SiO2 on Si0.75Ge0.25(001) coherently strained to Si, Si dangling bond (backed by two Si and one Ge, a centre of the Pb family) near the interface, 0.9 Å into the Si0.75Ge0.25 from interface 1, total charge 0, reaction: Si-H + H2S → Si-SH + H2 | r2SCAN+rVV10 (remark: one path at one site in one model; the products have a lower arrangement; not checked against measurements) | product-state energy referenced to the isolated neutral passivated defect and gaseous H2S: 0.53 eV